{"compound": "Ca₂IrZn₆", "space_group": "P3̄m1", "method": "r2SCAN+rVV10+SOC", "remark": "doubtful", "near-Fermi-level density of states (DOS, window half-width ≈ 0.2 eV) [states/eV per atom]": 0.317}
{"compound": "YTe", "space_group": "P4/nmm", "method": "PBEsol", "near-Fermi-level density of states (DOS, window half-width ≈ 0.2 eV) [states/eV per atom]": 0.505, "average Fermi velocity [10⁵ m/s]": 5.682, "direction-averaged Drude plasma frequency [eV]": 4.119, "basal-plane Drude plasma energy ħω_p [eV]": 4.615, "ωp ∥ c [eV]": 2.882, "mean ρ0 × λ over crystal directions [10⁻¹⁶ Ω m²]": 18.01}